First-principles data

Hf [P6$_3$/mmc, No. 194], one boron atom captured by a single vacancy, B with 6 Hf neighbors, incl. vacancy formation, μ_B from α-rhombohedral B by r2SCAN+rVV10 on rescaled r2SCAN geometries (remark: not checked against measurements; a site further from the vacancy may bind it more) → solution energy (without zero-point energy) 2.08 eV